single silicon adatom on the silicon-terminated (110) face of FeB-structured TiSi, lowest-energy surface reconstruction found within the (1×1) cell; DFT-PBEsol (remark: not checked against measurements; uses lower magnetic states in which it wasn't relaxed; this form of the face wouldn't be stable in equilibrium); effective formation energy (stoichiometric bulk reference, 300 °C): 0.37 eV
Al3Nb (space group I4/mmm), Nb on Al's site paired with one Al vacancy, D022 structure; DFT-PBEsol (remark: the same calculation in r2SCAN missed its lab check on diffusion in compounds); E_f,eff (300 °C, stoichiometric composition): 3.37 eV
Si adatom on Mo/Si-terminated A15 Mo3Si(211), unreconstructed, termination with the lowest surface energy; DFT (r2SCAN) (remark: not checked against measurements; this ideal face wouldn't be stable in equilibrium); effective formation energy (stoichiometric bulk reference, 300 °C): -0.53 eV
intermetallic PdAl (space group P2₁3), point defect Alᵢ; DFT-PBEsol (remark: not checked against measurements; its lowest form is Al on Pd's site plus Pd interstitial); E_f,eff (300 °C, stoichiometric composition): 3.84 eV
the Nb adatom on Nb/Si-terminated C40 NbSi2(11-20), ideal cut, lowest-energy termination; RPBE (remark: not checked against measurements; this ideal face wouldn't be stable in equilibrium); effective formation energy (stoichiometric bulk reference, 300 °C): 1.24 eV
silicon vacancy defect on the (011)-oriented surface of MnP-type PdSi terminated by Si atoms, unreconstructed, termination with the lowest surface energy; DFT-PBEsol (remark: not checked against measurements; this ideal face wouldn't be stable in equilibrium); effective formation energy (stoichiometric bulk reference, 300 °C): 0.30 eV
intermetallic AuAl₂ (space group Fm3̄m), point defect Alᵢ; DFT (r2SCAN) (remark: not checked against measurements); E_f,eff (300 °C, stoichiometric composition): 1.49 eV
the Al vacancy on Al-terminated D022 Al3Ta(101), ideal cut, lowest-energy termination; RPBE (remark: not checked against measurements; this ideal face wouldn't be stable in equilibrium); effective formation energy (stoichiometric bulk reference, 300 °C): 0.28 eV
OsSi (osmium silicide) (space group Pm3̄m), substitutional Os on the Si sublattice paired with a single Si vacancy; RPBE (remark: the same calculation in r2SCAN missed its lab check on diffusion in compounds; uses lower magnetic states in which it wasn't relaxed); E_f,eff (300 °C, stoichiometric composition): 4.51 eV
Al8Mo3 (space group C2/m), Al vacancy, cell with β = 101°; RPBE (remark: the same calculation in r2SCAN missed its lab check on diffusion in compounds); E_f,eff (300 °C, stoichiometric composition): 1.92 eV
Si vacancy on the Rh/Si-terminated (010) surface of MnP-type RhSi, unreconstructed surface; RPBE (remark: not checked against measurements); effective formation energy (stoichiometric bulk reference, 300 °C): 0.66 eV
the W adatom on Si-terminated W5Si3-type W5Si3(110), ideal cut; DFT-PBEsol (remark: not checked against measurements; its lowest form is W on Si's site plus Si adatom; another, rearranged cut of this plane is lower); effective formation energy (stoichiometric bulk reference, 300 °C): 1.27 eV
Ca vacancy in the terminating Ca layer of C15-structured Al₂Ca(111), lowest-energy surface reconstruction found within the (1×1) cell; RPBE (remark: not checked against measurements; this form of the face wouldn't be stable in equilibrium); effective formation energy (stoichiometric bulk reference, 300 °C): 0.05 eV
intermetallic Ni₂Al₃ (space group P3̄m1), substitutional Ni on the Al sublattice paired with a single Al vacancy; DFT-PBEsol (remark: the same calculation in r2SCAN missed its lab check on diffusion in compounds; its lowest form is Ni vacancy plus 2 × Ni on Al's site); E_f,eff (300 °C, stoichiometric composition): 5.02 eV
the Lu adatom on Al/Lu-terminated L12 Al3Lu(111), ideal cut; DFT (r2SCAN) (remark: not checked against measurements; this ideal face wouldn't be stable in equilibrium); effective formation energy (stoichiometric bulk reference, 300 °C): 1.40 eV
Y adatom on Al-terminated D019 Al3Y(10-11), unreconstructed, termination with the lowest surface energy; RPBE (remark: not checked against measurements; its lowest form is Y on Al's site plus Al adatom; this ideal face wouldn't be stable in equilibrium); effective formation energy (stoichiometric bulk reference, 300 °C): 1.26 eV